{"formula": "In4AlP3As2", "sg": "I-4m2", "xc": "DFT (r2SCAN)", "density [g/cm3]": 4.722, "mean distance to the closest neighbouring atom [angstrom]": 2.533, "a [angstrom]": 4.173, "unit-cell parameter c [angstrom]": 29.44, "average of the 4 shortest interatomic distances from the As site [angstrom]": 2.552}